First-principles data

- reaction Ru(EtCp)(dmpd)* → Ru(dmpd)* + (EtCp)* on Ru(0001), dmpd: 2,4-dimethylpentadienyl: harmonic transition-state theory on r2SCAN+rVV10//rev-vdW-DF2 (remark: the same calculation in rev-vdW-DF2 missed its lab check on barriers; an adsorbed state has a lower form, perhaps behind a barrier; a lower path, on which other bonds change too, may exist; DFT didn't follow the whole path; the saddle is mainly another motion than the bond's breaking) base-10 logarithm of the forward reaction rate constant in s⁻¹ at 200 °C 2.5, base-10 logarithm of the forward reaction rate constant in s⁻¹ at 300 °C 4.2, base-10 logarithm of the forward reaction rate constant in s⁻¹ at 400 °C 5.4